Relaxed structures from a DFT study of P on C's site at the Si core of the basal 30° Shockley partial in SiC (P63mc)

They can include metastable forms and reference structures, such as a clean host or a free molecule. Learned potentials proposed many of the starting structures, and made any amorphous part.

The defect in the dipole's cell (C447PSi448, charge -1, net moment 0.2 μB), relaxed in r2SCAN:
896
Lattice="19.1785 -20.1684 -0.681 18.2296 20.1684 0.7312 0 0 12.3107" pbc="T T T"
Si 11.867 0.265 0.044
Si 20.804 -2.198 0.128
C 15.392 -0.33 0.084
C 17.275 -17.955 0.195
Si 20.837 -17.333 0.196
C 20.891 -5.353 0.236
Si 19.099 -4.73 0.224
C 19.043 -2.834 0.154
C 24.384 -2.805 0.197
Si 15.486 -2.218 0.19
C 15.556 -15.432 0.289
C 20.89 -15.442 0.251
Si 19.117 -14.811 0.262
C 19.144 -12.914 0.295
C 24.504 -12.93 0.317
Si 15.589 -12.289 0.328
Si 20.928 -12.293 0.295
C 15.593 -10.403 0.325
C 20.932 -10.399 0.302
Si 17.37 -9.773 0.301
Si 22.713 -9.767 0.322
C 17.36 -7.879 0.281
C 22.703 -7.863 0.313
Si 15.581 -7.262 0.296
Si 20.914 -7.246 0.28
C 15.559 -5.376 0.268
Si 13.779 -4.756 0.309
Si 24.463 -4.709 0.275
C 13.739 -2.863 0.274
Si 10.249 -2.317 0.335
C 13.809 -12.902 0.367
C 10.259 -10.39 0.427
C 26.289 -10.41 0.386
Si 12.038 -9.774 0.376
C 12.033 -7.893 0.355
Si 10.254 -7.285 0.416
Si 26.275 -7.252 0.404
C 10.249 -5.414 0.42
C 26.268 -5.343 0.377
Si 26.093 -2.065 0.377
Si 28.073 -9.78 0.454
C 28.068 -7.868 0.48
Si 8.48 -4.784 0.495
C 8.487 -2.907 0.534
C 31.69 -5.356 0.607
Si 29.915 -4.716 0.557
Si 8.666 0.249 0.591
C 3.225 -2.846 0.668
C 30.013 -2.811 0.664
Si 5.001 -2.22 0.651
Si 31.814 -2.189 0.729
C 5.076 -0.328 0.748
Si 3.328 0.315 0.777
Si 35.432 0.325 0.844
C 31.904 -0.293 0.854
Si 30.178 0.371 0.938
C 3.428 2.203 0.873
Si 7.05 2.785 0.936
C 8.849 2.115 0.987
C 30.213 2.256 1.035
Si 33.747 2.848 0.966
C 7.092 4.684 0.997
Si 5.304 5.333 0.965
Si 7.113 7.853 1.044
Si 28.487 2.975 1.144
Si 10.697 5.293 1.123
Si 32.024 5.376 1.072
C 10.693 7.209 1.127
C 28.493 4.829 1.162
Si 26.714 5.423 1.238
C 26.711 7.299 1.231
Si 12.475 7.848 1.209
Si 28.491 7.905 1.173
C 12.47 9.748 1.221
Si 24.928 10.4 1.227
C 24.931 12.281 1.222
C 24.989 2.272 1.314
C 12.498 4.683 1.258
C 23.179 4.759 1.32
Si 16.076 5.349 1.327
Si 21.402 5.376 1.34
C 16.054 7.246 1.285
C 21.384 7.267 1.309
Si 17.829 7.876 1.305
Si 23.155 7.898 1.284
C 17.821 9.765 1.294
C 23.151 9.777 1.266
Si 14.253 10.387 1.265
Si 19.599 10.4 1.293
C 14.262 12.288 1.287
C 19.608 12.292 1.301
Si 12.483 12.917 1.255
Si 17.833 12.915 1.311
Si 23.161 12.909 1.27
C 17.862 14.804 1.344
C 23.178 14.791 1.301
Si 16.091 15.436 1.347
Si 21.414 15.431 1.339
Si 25.056 0.386 1.444
C 14.339 2.19 1.419
C 19.701 2.218 1.422
Si 12.522 2.785 1.351
Si 17.913 2.838 1.422
Si 23.215 2.875 1.367
C 17.864 4.727 1.357
C 16.147 17.332 1.411
Si 17.934 17.966 1.423
C 23.333 -0.291 1.522
Si 19.798 0.323 1.529
C 18.011 19.859 1.499
C 18.053 -0.321 1.57
Si 14.448 0.299 1.597
C 19.935 -17.959 1.722
Si 18.172 -17.327 1.742
C 16.387 -2.846 1.729
C 21.706 -2.822 1.696
Si 18.141 -2.21 1.682
Si 23.463 -2.179 1.7
C 12.661 -0.352 1.691
C 18.219 -15.438 1.796
Si 16.451 -14.806 1.828
Si 21.795 -14.818 1.799
C 21.821 -12.918 1.832
Si 18.256 -12.292 1.838
C 18.26 -10.402 1.839
Si 20.038 -9.77 1.837
C 14.693 -7.881 1.844
C 20.027 -7.873 1.82
Si 18.245 -7.254 1.812
C 18.22 -5.365 1.775
C 23.575 -5.339 1.815
Si 16.437 -4.739 1.789
Si 21.773 -4.72 1.771
Si 12.825 -2.234 1.805
C 16.475 -12.912 1.859
Si 12.928 -12.275 1.916
Si 23.608 -12.3 1.853
C 12.929 -10.397 1.907
C 23.608 -10.401 1.868
Si 14.704 -9.772 1.867
Si 25.391 -9.773 1.918
C 25.38 -7.866 1.928
Si 12.913 -7.266 1.881
Si 23.593 -7.237 1.859
C 12.892 -5.38 1.865
Si 11.113 -4.758 1.942
Si 27.196 -4.665 1.908
C 11.066 -2.832 1.949
C 27.209 -2.724 1.851
Si 9.366 -9.774 1.974
C 9.363 -7.899 1.961
Si 7.591 -7.276 2.021
Si 28.97 -7.229 2.037
C 7.6 -5.401 2.045
C 28.981 -5.317 2.057
Si 5.841 -4.749 2.106
Si 7.666 -2.258 2.116
Si 32.598 -4.725 2.174
C 5.879 -2.857 2.163
Si 2.355 -2.207 2.219
Si 29.07 -2.153 2.172
C 7.828 -0.368 2.194
C 32.666 -2.829 2.258
Si 34.457 -2.199 2.284
C 2.425 -0.314 2.295
Si 0.674 0.322 2.319
Si 6.027 0.289 2.276
C 34.535 -0.305 2.375
Si 32.782 0.336 2.417
Si 27.641 0.551 2.353
C 6.128 2.174 2.443
Si 4.346 2.82 2.429
C 29.284 -0.287 2.466
C 32.853 2.223 2.503
C 4.397 4.712 2.489
Si 9.781 2.727 2.617
Si 31.102 2.87 2.575
C 9.793 4.645 2.627
C 31.13 4.756 2.619
Si 8.002 5.306 2.561
C 8.011 7.218 2.588
C 27.618 2.371 2.703
Si 29.375 5.419 2.695
C 29.38 7.297 2.704
Si 9.795 7.845 2.656
C 9.79 9.751 2.683
Si 11.573 10.389 2.749
Si 25.851 2.928 2.822
C 25.829 4.798 2.796
Si 13.395 5.328 2.8
Si 24.054 5.401 2.843
C 13.378 7.229 2.763
C 24.045 7.284 2.82
Si 15.156 7.865 2.813
Si 20.494 7.886 2.846
Si 25.82 7.905 2.776
C 15.148 9.758 2.81
C 20.488 9.771 2.83
C 25.817 9.778 2.758
Si 16.929 10.394 2.831
Si 22.264 10.403 2.809
C 11.574 12.298 2.777
C 16.939 12.289 2.846
C 22.271 12.29 2.811
Si 15.161 12.914 2.836
Si 20.5 12.916 2.841
C 11.608 2.135 2.893
C 22.349 2.235 2.924
Si 15.236 2.824 2.946
Si 20.57 2.851 2.947
C 15.191 4.713 2.866
C 20.525 4.739 2.891
Si 18.743 5.362 2.889
C 18.722 7.256 2.851
C 15.191 14.804 2.871
C 20.523 14.8 2.873
Si 18.757 15.437 2.893
C 26.05 -0.244 2.981
Si 22.433 0.342 3.04
C 17.034 2.207 2.97
C 18.804 17.329 2.952
C 15.399 -0.334 3.127
C 20.689 -0.309 3.087
Si 17.143 0.311 3.083
C 19.036 -2.835 3.236
Si 20.795 -2.197 3.211
C 17.275 -17.955 3.273
Si 20.839 -17.334 3.272
C 20.891 -15.442 3.328
Si 19.117 -14.812 3.34
C 15.559 -5.376 3.342
C 20.888 -5.355 3.316
Si 19.096 -4.73 3.303
Si 24.473 -4.696 3.35
C 13.738 -2.868 3.33
C 24.438 -2.789 3.256
Si 15.485 -2.222 3.255
Si 26.231 -2.118 3.304
Si 11.79 0.255 3.293
C 15.557 -15.432 3.366
C 13.81 -12.902 3.445
C 19.144 -12.914 3.372
C 24.503 -12.926 3.394
Si 15.59 -12.289 3.404
Si 20.928 -12.293 3.372
C 15.593 -10.403 3.4
C 20.931 -10.4 3.38
Si 17.37 -9.773 3.378
Si 22.712 -9.768 3.4
C 12.033 -7.892 3.432
C 17.36 -7.88 3.357
C 22.699 -7.866 3.391
Si 15.581 -7.262 3.373
Si 20.913 -7.247 3.358
C 26.279 -5.304 3.433
Si 13.78 -4.758 3.381
C 10.258 -10.388 3.505
C 26.29 -10.409 3.464
Si 12.039 -9.774 3.452
Si 28.072 -9.771 3.53
Si 10.254 -7.287 3.484
Si 26.282 -7.218 3.47
C 10.248 -5.416 3.49
C 28.066 -7.856 3.556
Si 8.477 -4.79 3.584
Si 29.9 -4.702 3.636
C 8.475 -2.918 3.645
Si 10.228 -2.315 3.596
C 31.679 -5.35 3.684
C 3.226 -2.845 3.739
C 29.947 -2.803 3.714
Si 5.003 -2.219 3.72
Si 31.764 -2.185 3.792
C 5.086 -0.327 3.791
Si 3.332 0.314 3.835
Si 8.593 0.264 3.839
C 31.869 -0.292 3.944
Si 35.434 0.325 3.924
C 3.431 2.202 3.948
Si 30.113 0.356 4.018
Si 7.035 2.801 4.021
Si 33.748 2.849 4.045
Si 5.301 5.339 4.044
C 8.814 2.139 4.084
C 30.207 2.243 4.113
C 7.084 4.694 4.076
Si 7.114 7.854 4.122
C 10.217 -0.507 4.158
Si 28.478 2.931 4.227
C 28.488 4.805 4.243
Si 10.699 5.295 4.197
Si 32.025 5.376 4.151
C 10.694 7.21 4.203
C 12.504 4.688 4.33
Si 26.716 5.421 4.316
C 26.712 7.299 4.309
Si 12.475 7.851 4.286
Si 28.491 7.908 4.251
C 12.468 9.752 4.297
C 23.152 9.778 4.343
Si 14.251 10.39 4.342
Si 24.929 10.401 4.304
C 24.932 12.282 4.299
Si 12.476 12.923 4.332
Si 23.162 12.91 4.345
C 24.992 2.269 4.38
Si 12.535 2.795 4.423
Si 23.218 2.873 4.439
C 17.862 4.726 4.435
C 23.18 4.759 4.396
Si 16.074 5.348 4.405
Si 21.403 5.376 4.417
C 16.053 7.245 4.363
C 21.385 7.267 4.386
Si 17.828 7.876 4.383
Si 23.155 7.899 4.361
C 17.821 9.765 4.372
Si 19.599 10.4 4.371
C 14.257 12.291 4.364
C 19.608 12.292 4.379
Si 17.833 12.915 4.389
C 17.861 14.804 4.423
C 23.178 14.792 4.374
Si 16.091 15.437 4.425
Si 21.415 15.432 4.414
Si 25.103 0.379 4.485
C 14.356 2.192 4.491
C 19.697 2.218 4.5
Si 17.909 2.837 4.501
C 16.149 17.332 4.491
Si 17.936 17.966 4.503
C 18.032 -0.319 4.65
C 23.353 -0.285 4.576
Si 19.785 0.323 4.607
C 18.012 19.859 4.579
C 12.846 -0.368 4.748
Si 14.533 0.298 4.659
C 19.938 -17.96 4.799
Si 18.173 -17.328 4.82
Si 21.776 -4.718 4.845
C 16.373 -2.843 4.807
C 21.719 -2.819 4.762
Si 18.13 -2.209 4.759
Si 23.489 -2.173 4.75
C 18.22 -15.438 4.874
Si 16.452 -14.806 4.905
Si 21.792 -14.813 4.878
C 16.475 -12.911 4.936
C 21.821 -12.915 4.91
Si 18.255 -12.292 4.915
Si 23.608 -12.298 4.931
C 18.259 -10.402 4.917
C 23.61 -10.399 4.946
Si 14.709 -9.777 4.944
Si 20.037 -9.771 4.915
C 14.705 -7.894 4.922
C 20.024 -7.874 4.898
Si 18.242 -7.254 4.89
Si 23.594 -7.234 4.931
C 12.926 -5.419 4.942
C 18.215 -5.365 4.853
C 23.574 -5.338 4.885
Si 16.431 -4.738 4.867
C 27.198 -2.732 4.89
Si 12.871 -2.261 4.879
Si 12.929 -12.274 4.993
C 12.929 -10.395 4.984
Si 25.393 -9.765 4.991
C 9.366 -7.891 5.039
C 25.384 -7.852 4.995
Si 12.93 -7.286 4.959
Si 11.153 -4.838 5.016
Si 27.188 -4.662 4.981
C 11.166 -3.009 5.019
Si 9.368 -9.77 5.053
Si 7.59 -7.277 5.101
Si 28.967 -7.225 5.115
C 7.592 -5.406 5.125
C 28.974 -5.32 5.136
Si 5.831 -4.755 5.184
Si 32.592 -4.723 5.247
C 5.846 -2.87 5.243
Si 7.603 -2.25 5.198
Si 29.028 -2.149 5.239
C 32.647 -2.828 5.319
Si 2.363 -2.207 5.296
C 7.616 -0.359 5.294
Si 34.446 -2.199 5.353
C 2.444 -0.314 5.371
C 34.534 -0.306 5.448
Si 0.683 0.321 5.396
Si 5.931 0.305 5.367
C 29.164 -0.263 5.524
Si 32.782 0.335 5.481
C 6.104 2.188 5.524
Si 4.336 2.832 5.509
C 32.852 2.222 5.578
Si 31.101 2.865 5.645
C 4.391 4.72 5.566
Si 8.004 5.307 5.637
Si 9.8 2.74 5.685
C 9.799 4.652 5.703
C 31.13 4.753 5.694
C 8.012 7.218 5.665
Si 9.795 7.846 5.733
C 27.588 2.376 5.776
Si 29.376 5.421 5.763
C 13.376 7.228 5.841
C 29.381 7.298 5.778
C 9.789 9.755 5.759
C 25.818 9.781 5.835
Si 11.572 10.392 5.826
C 10.244 -0.515 5.897
Si 25.834 2.939 5.889
C 15.189 4.713 5.947
C 25.822 4.805 5.872
Si 13.392 5.325 5.881
Si 24.051 5.405 5.919
C 18.722 7.256 5.928
C 24.043 7.287 5.898
Si 15.155 7.865 5.89
Si 20.494 7.887 5.923
Si 25.82 7.906 5.853
C 15.146 9.758 5.887
C 20.489 9.771 5.908
Si 16.928 10.394 5.908
Si 22.265 10.404 5.887
C 11.571 12.3 5.855
C 16.936 12.29 5.923
C 22.272 12.292 5.889
Si 15.158 12.915 5.913
Si 20.5 12.916 5.918
C 15.186 14.806 5.948
C 25.939 -0.275 6.028
C 11.638 2.153 5.952
C 22.351 2.235 5.998
Si 15.232 2.823 6.027
Si 20.571 2.851 6.023
C 20.526 4.739 5.968
Si 18.744 5.362 5.965
C 20.525 14.801 5.95
Si 18.759 15.437 5.97
C 18.81 17.33 6.029
Si 22.439 0.341 6.099
Si 27.589 0.557 6.133
C 17.032 2.207 6.053
C 15.391 -0.33 6.239
C 20.693 -0.309 6.155
Si 11.867 0.265 6.199
Si 17.139 0.312 6.182
C 17.274 -17.955 6.35
C 19.036 -2.835 6.306
C 24.413 -2.802 6.322
Si 15.485 -2.218 6.346
Si 20.794 -2.198 6.275
Si 26.191 -2.133 6.312
Si 20.838 -17.333 6.352
C 15.556 -15.432 6.443
C 20.89 -15.442 6.406
Si 19.117 -14.811 6.418
C 19.144 -12.914 6.45
Si 20.928 -12.293 6.45
C 17.359 -7.879 6.437
Si 20.912 -7.247 6.433
C 15.559 -5.376 6.424
C 20.887 -5.355 6.389
Si 19.096 -4.731 6.378
Si 24.463 -4.703 6.422
C 13.738 -2.863 6.429
C 13.809 -12.901 6.522
C 24.505 -12.929 6.472
Si 15.589 -12.289 6.483
C 15.593 -10.403 6.481
C 20.931 -10.4 6.457
C 26.29 -10.409 6.538
Si 12.038 -9.774 6.531
Si 17.37 -9.773 6.457
Si 22.712 -9.767 6.476
C 12.033 -7.892 6.51
C 22.699 -7.865 6.465
Si 15.581 -7.262 6.452
Si 26.279 -7.218 6.543
C 26.272 -5.303 6.51
Si 13.779 -4.756 6.465
Si 10.249 -2.317 6.491
C 10.259 -10.39 6.582
Si 28.071 -9.77 6.607
C 28.064 -7.855 6.634
Si 10.254 -7.285 6.572
C 10.25 -5.414 6.576
Si 8.48 -4.784 6.65
Si 29.898 -4.7 6.707
C 8.487 -2.907 6.69
Si 8.666 0.249 6.746
C 31.678 -5.349 6.762
C 3.226 -2.846 6.823
C 29.944 -2.801 6.779
Si 5.002 -2.22 6.806
Si 31.765 -2.19 6.859
C 5.077 -0.328 6.903
Si 3.329 0.315 6.933
C 31.883 -0.296 7.003
Si 35.43 0.325 6.997
C 3.428 2.203 7.028
Si 30.146 0.347 7.075
C 8.849 2.115 7.143
Si 7.05 2.785 7.091
Si 33.746 2.849 7.119
Si 5.304 5.334 7.12
C 30.202 2.244 7.184
C 7.092 4.684 7.152
Si 32.024 5.376 7.226
Si 7.114 7.854 7.197
Si 28.482 2.975 7.295
C 28.491 4.83 7.317
Si 10.697 5.294 7.278
C 10.693 7.21 7.281
Si 28.491 7.905 7.328
C 12.498 4.683 7.414
Si 26.712 5.423 7.393
C 16.054 7.246 7.44
C 26.71 7.299 7.386
Si 12.474 7.852 7.363
Si 23.155 7.899 7.439
C 12.467 9.753 7.374
C 17.821 9.765 7.449
C 23.151 9.777 7.421
Si 14.251 10.39 7.419
Si 19.599 10.4 7.448
Si 24.928 10.4 7.383
C 14.256 12.291 7.442
C 24.931 12.281 7.378
Si 12.475 12.924 7.409
Si 23.161 12.909 7.425
C 24.986 2.273 7.453
Si 12.522 2.785 7.507
Si 23.213 2.877 7.516
C 17.864 4.727 7.512
C 23.178 4.76 7.474
Si 16.076 5.35 7.482
Si 21.401 5.377 7.495
C 21.384 7.267 7.464
Si 17.829 7.877 7.46
C 19.608 12.292 7.456
Si 17.832 12.916 7.466
C 17.861 14.804 7.499
C 23.178 14.791 7.457
Si 16.09 15.437 7.5
Si 21.415 15.431 7.494
Si 25.043 0.386 7.552
C 14.339 2.19 7.574
C 19.701 2.218 7.577
Si 17.913 2.839 7.578
C 16.147 17.332 7.561
Si 17.934 17.966 7.576
C 18.053 -0.321 7.725
C 23.323 -0.292 7.662
Si 19.798 0.323 7.683
C 18.01 19.86 7.653
C 21.698 -2.824 7.833
Si 18.141 -2.21 7.836
Si 23.452 -2.181 7.806
C 12.661 -0.352 7.847
Si 14.448 0.299 7.753
C 19.935 -17.959 7.877
Si 18.172 -17.327 7.897
C 18.22 -5.365 7.93
Si 16.437 -4.739 7.944
Si 21.77 -4.721 7.92
C 16.387 -2.846 7.884
C 27.191 -2.718 7.919
C 18.219 -15.438 7.951
Si 16.451 -14.806 7.982
Si 21.795 -14.818 7.955
C 16.475 -12.912 8.014
C 21.821 -12.918 7.987
Si 18.256 -12.292 7.993
Si 23.607 -12.3 8.008
C 18.26 -10.402 7.995
C 23.607 -10.402 8.022
Si 14.704 -9.772 8.022
Si 20.038 -9.77 7.993
C 14.694 -7.881 8
C 20.027 -7.873 7.976
Si 12.913 -7.266 8.037
Si 18.245 -7.254 7.968
Si 23.591 -7.238 8.006
C 12.893 -5.38 8.02
C 23.57 -5.341 7.961
Si 12.826 -2.234 7.961
Si 12.928 -12.275 8.071
C 12.929 -10.397 8.062
Si 9.366 -9.774 8.13
Si 25.39 -9.774 8.064
C 9.363 -7.899 8.116
C 25.378 -7.867 8.063
Si 11.113 -4.758 8.098
Si 27.186 -4.661 8.052
C 11.066 -2.832 8.105
Si 7.591 -7.276 8.177
Si 28.967 -7.224 8.192
C 7.6 -5.401 8.2
C 28.975 -5.312 8.215
Si 5.841 -4.749 8.261
Si 32.595 -4.725 8.323
C 5.879 -2.857 8.319
Si 7.666 -2.258 8.272
Si 29.057 -2.155 8.319
C 7.828 -0.368 8.35
C 32.66 -2.828 8.386
Si 2.355 -2.207 8.373
Si 34.453 -2.199 8.425
C 2.425 -0.314 8.449
Si 6.027 0.289 8.431
C 34.531 -0.305 8.525
Si 0.674 0.322 8.473
Si 27.63 0.559 8.487
C 29.267 -0.289 8.628
Si 32.776 0.337 8.561
C 6.128 2.174 8.598
Si 4.346 2.82 8.584
C 4.397 4.712 8.644
C 32.85 2.223 8.653
Si 31.099 2.87 8.72
Si 8.002 5.307 8.716
C 8.011 7.219 8.742
Si 9.781 2.727 8.772
C 9.793 4.645 8.782
C 31.129 4.755 8.77
Si 29.374 5.418 8.849
Si 9.795 7.846 8.81
C 9.79 9.752 8.835
C 27.614 2.372 8.857
C 25.826 4.794 8.95
C 13.378 7.229 8.917
C 29.379 7.296 8.859
Si 25.82 7.905 8.932
C 25.817 9.778 8.914
Si 11.572 10.391 8.904
C 11.572 12.301 8.933
C 11.608 2.135 9.048
Si 25.846 2.923 8.971
C 15.191 4.713 9.022
C 20.526 4.738 9.046
Si 13.395 5.328 8.954
Si 18.744 5.362 9.044
Si 24.053 5.4 8.997
C 18.722 7.256 9.006
C 24.044 7.284 8.975
Si 15.156 7.865 8.967
Si 20.494 7.886 9.001
C 15.148 9.758 8.963
C 20.488 9.771 8.986
Si 16.929 10.394 8.986
Si 22.264 10.403 8.965
C 16.938 12.29 9
C 22.271 12.29 8.967
Si 15.16 12.915 8.99
Si 20.499 12.916 8.996
C 15.189 14.805 9.024
C 20.522 14.8 9.028
Si 18.756 15.437 9.047
C 26.007 -0.194 9.094
C 17.035 2.206 9.126
C 22.352 2.234 9.078
Si 15.236 2.824 9.102
Si 20.572 2.85 9.102
C 18.804 17.329 9.105
Si 26.078 -2.034 9.207
C 20.691 -0.309 9.241
Si 17.145 0.311 9.24
Si 22.434 0.34 9.189
C 15.4 -0.334 9.284
C 17.274 -17.955 9.427
Si 20.839 -17.334 9.427
C 19.04 -2.834 9.389
C 24.383 -2.795 9.373
Si 15.487 -2.222 9.411
Si 20.799 -2.198 9.36
Si 11.79 0.255 9.448
C 15.556 -15.432 9.52
C 20.891 -15.443 9.484
Si 19.117 -14.812 9.495
C 19.144 -12.914 9.527
C 24.502 -12.927 9.549
Si 20.928 -12.293 9.527
C 20.932 -10.399 9.535
Si 17.37 -9.773 9.534
C 17.36 -7.879 9.513
C 22.702 -7.864 9.545
Si 15.581 -7.262 9.529
Si 20.914 -7.246 9.513
C 15.56 -5.376 9.498
C 20.889 -5.354 9.47
Si 13.78 -4.758 9.537
Si 19.097 -4.73 9.458
Si 24.463 -4.707 9.494
C 13.74 -2.868 9.486
C 13.81 -12.902 9.599
Si 15.59 -12.289 9.559
C 15.593 -10.403 9.555
C 26.288 -10.41 9.616
Si 12.038 -9.775 9.607
Si 22.713 -9.768 9.555
C 12.033 -7.893 9.587
Si 10.254 -7.287 9.64
Si 26.271 -7.253 9.606
C 10.248 -5.417 9.646
C 26.263 -5.347 9.568
C 10.258 -10.389 9.66
Si 28.072 -9.778 9.683
C 28.067 -7.866 9.71
Si 8.477 -4.79 9.739
C 31.687 -5.354 9.84
Si 29.91 -4.711 9.789
C 8.475 -2.918 9.801
Si 10.228 -2.315 9.752
C 3.225 -2.845 9.895
C 29.998 -2.804 9.859
Si 5.003 -2.219 9.875
Si 31.802 -2.185 9.929
C 5.085 -0.327 9.946
Si 3.332 0.314 9.99
Si 8.593 0.264 9.995
C 31.877 -0.289 10.094
Si 35.433 0.325 10.075
C 3.431 2.202 10.103
Si 30.128 0.377 10.16
C 8.814 2.139 10.239
Si 7.035 2.801 10.177
Si 33.746 2.849 10.196
C 7.084 4.694 10.231
Si 5.3 5.338 10.199
C 10.218 -0.507 10.313
C 30.21 2.254 10.263
Si 32.024 5.376 10.303
Si 7.113 7.853 10.275
Si 28.477 2.93 10.381
C 28.486 4.804 10.399
Si 10.699 5.294 10.352
C 10.694 7.209 10.357
Si 12.475 7.848 10.44
Si 28.49 7.907 10.406
C 12.47 9.748 10.45
C 24.994 2.268 10.539
C 12.504 4.688 10.485
Si 26.714 5.417 10.471
C 16.053 7.245 10.518
C 21.385 7.267 10.542
C 26.711 7.296 10.464
Si 17.829 7.876 10.538
Si 23.155 7.898 10.516
C 17.821 9.764 10.527
C 23.152 9.777 10.498
Si 14.253 10.388 10.497
Si 19.599 10.4 10.526
Si 24.929 10.401 10.46
C 14.261 12.288 10.518
C 19.608 12.292 10.534
C 24.931 12.282 10.454
Si 12.481 12.918 10.486
Si 17.833 12.915 10.544
Si 23.161 12.91 10.501
C 23.178 14.792 10.53
Si 25.095 0.381 10.645
C 14.356 2.191 10.646
Si 12.535 2.795 10.578
Si 23.22 2.872 10.596
C 17.863 4.726 10.59
C 23.18 4.757 10.552
Si 16.075 5.348 10.56
Si 21.403 5.376 10.573
C 17.861 14.804 10.577
Si 16.091 15.437 10.578
Si 21.414 15.432 10.569
C 16.146 17.332 10.639
C 23.353 -0.287 10.733
C 19.7 2.217 10.656
Si 17.911 2.836 10.656
Si 17.934 17.966 10.655
C 18.011 19.859 10.732
C 18.036 -0.32 10.806
Si 14.534 0.298 10.815
Si 19.79 0.322 10.764
C 21.721 -2.819 10.918
Si 18.135 -2.209 10.915
Si 23.485 -2.17 10.906
C 12.846 -0.368 10.904
C 19.938 -17.96 10.954
Si 18.172 -17.328 10.974
C 18.219 -15.439 11.029
Si 21.792 -14.814 11.033
Si 18.244 -7.253 11.046
C 18.217 -5.364 11.009
C 23.577 -5.332 11.041
Si 16.432 -4.738 11.023
Si 21.776 -4.716 11
C 16.377 -2.843 10.963
P 27.227 -2.703 11
Si 12.871 -2.261 11.035
Si 16.451 -14.806 11.06
C 16.474 -12.911 11.092
C 21.82 -12.915 11.065
Si 12.929 -12.274 11.148
Si 18.255 -12.292 11.071
Si 23.607 -12.3 11.086
C 12.93 -10.396 11.139
C 18.26 -10.401 11.072
C 23.608 -10.401 11.101
Si 14.709 -9.778 11.1
Si 20.038 -9.77 11.071
Si 25.392 -9.773 11.147
C 14.705 -7.894 11.078
C 20.027 -7.872 11.054
Si 12.93 -7.286 11.114
Si 23.595 -7.235 11.087
C 12.926 -5.419 11.098
Si 27.198 -4.891 11.139
Si 9.368 -9.771 11.208
C 9.366 -7.891 11.195
C 25.384 -7.862 11.151
Si 11.153 -4.838 11.172
C 11.166 -3.009 11.174
Si 7.59 -7.277 11.256
Si 28.989 -7.265 11.271
C 7.592 -5.406 11.28
C 29.008 -5.37 11.294
Si 5.831 -4.755 11.339
Si 32.6 -4.725 11.402
C 5.846 -2.87 11.398
Si 7.603 -2.25 11.354
Si 29.288 -2.075 11.445
C 7.616 -0.359 11.45
C 32.662 -2.827 11.475
Si 2.361 -2.207 11.451
Si 34.457 -2.199 11.508
C 2.443 -0.314 11.526
Si 5.93 0.305 11.523
C 34.54 -0.306 11.602
Si 0.681 0.321 11.551
Si 32.791 0.338 11.635
C 29.223 -0.222 11.699
C 6.103 2.187 11.679
C 32.854 2.224 11.732
Si 4.336 2.831 11.664
C 4.39 4.719 11.722
Si 9.8 2.74 11.84
Si 31.105 2.871 11.799
C 31.131 4.756 11.848
Si 8.004 5.307 11.792
C 8.011 7.219 11.821
C 27.595 2.368 11.935
C 9.799 4.652 11.858
Si 29.376 5.421 11.918
C 29.38 7.297 11.933
Si 9.795 7.843 11.888
C 9.791 9.75 11.914
C 25.824 4.799 12.03
Si 13.393 5.324 12.036
C 13.376 7.227 11.996
Si 15.155 7.864 12.045
Si 25.82 7.905 12.008
C 15.147 9.757 12.042
C 25.818 9.78 11.991
Si 11.579 10.38 11.982
Si 22.265 10.404 12.042
C 11.587 12.282 12.011
C 22.272 12.292 12.044
C 10.244 -0.515 12.052
C 11.638 2.153 12.108
Si 25.838 2.932 12.051
C 15.189 4.712 12.102
C 20.527 4.738 12.123
Si 18.744 5.362 12.121
Si 24.052 5.402 12.075
C 18.723 7.255 12.083
C 24.044 7.285 12.053
Si 20.495 7.886 12.079
C 20.488 9.771 12.063
Si 16.929 10.393 12.064
C 16.939 12.289 12.078
Si 15.161 12.913 12.068
Si 20.5 12.916 12.073
C 15.191 14.804 12.103
C 20.524 14.801 12.106
Si 18.758 15.437 12.125
C 25.934 -0.247 12.208
C 17.032 2.207 12.208
C 22.356 2.233 12.156
Si 15.233 2.823 12.183
Si 20.573 2.85 12.18
C 18.807 17.331 12.183
C 20.7 -0.309 12.315
Si 17.14 0.312 12.337
Si 22.447 0.34 12.263
Si 27.605 0.552 12.308
